Simulation summary

| compound | symmetry | system | functional | hole mass (harmonic mean over directions) [m_e] | shear modulus (Hill average) [GPa] | Young's modulus (Hill average) [GPa] | elastic constant C11 [GPa] | elastic constant C12 [GPa] |
|---|---|---|---|---|---|---|---|---|
| In<sub>3</sub>ScO<sub>6</sub> | No. 148 | with the lattice vectors of Y<sub>3</sub>ScO<sub>6</sub> | r2SCAN | 2.253 | 53.18 | 137.1 | 190.2 | 79.57 |